Computed values

At the PBEsol level, IrMo2B2 (P4/mbm) shows a heat of formation of -0.44 eV/atom.

According to r2SCAN, AlInTeO6 (P312) has a heat of formation of -1.97 eV/atom.

At the r2SCAN level, Ir3Fe (I4/mmm) shows a heat of formation of -0.10 eV/atom.

According to r2SCAN+rVV10, NiMgN (P-6m2) has a heat of formation of -0.40 eV/atom.

At the r2SCAN+rVV10 level, Rb2C2 (P-62m) shows a heat of formation of 0.19 eV/atom.

According to r2SCAN+rVV10, AuAlSe2 (P-4m2) has a heat of formation of -0.50 eV/atom.

At the r2SCAN+D4 level, MoO2S (Amm2) shows a heat of formation of -1.37 eV/atom.

According to r2SCAN+rVV10, SbPSO7 (P1) has a heat of formation of -1.73 eV/atom.